Computed values

r2SCAN+rVV10 predicts that Mg2InBi (P4/mmm) has an In 5s PDOS at EF (states/eV/In atom) of 0.070, an In 5p PDOS at EF (states/eV/In atom) of 0.44, a Bi 6s PDOS at EF (states/eV/Bi atom) of 0.040 and a Bi 6p PDOS at EF (states/eV/Bi atom) of 0.24. DFT-r2SCAN predicts that La₆Mg₂CoN (I4/m, #87) has a La 5d PDOS at EF (states/eV/La atom) of 1.29, a La 4f PDOS at EF (states/eV/La atom) of 0.098, a Co 3d PDOS at EF (states/eV/Co atom) of 0.47 and a N 2p PDOS at EF (states/eV/N atom) of 0.11.